Computed values

Crystal; Symmetry; Case; Method; Coherence fraction κC/κL at 300 K (MLIP, BTE) [%]; Γ_4ph/Γ_total of heat-carrying modes (300 K, BTE, ML potential) [%]; Λ50 at 300 K (phonon BTE, MLIP) [nm]; 300 K lattice thermal conductivity (LTC) along a from the Peierls–Boltzmann equation using a machine-learned potential [W/(m K)]; Lattice contribution to the thermal conductivity along b at 300 K (Boltzmann transport, ML interatomic potential) [W/(m K)]; c-axis phonon thermal conductivity κph at T = 300 K (Boltzmann transport equation, MLFF) [W/(m K)]
orthorhombic Sc₂PdPtBiSb; I2₁2₁2₁; temperature: 300, grain: 50; Boltzmann equation in PET-MAD, on a structure that the potential relaxed and DFT didn't; 0.84; 5.2; 140.7; 8.93; 8.47; 7.60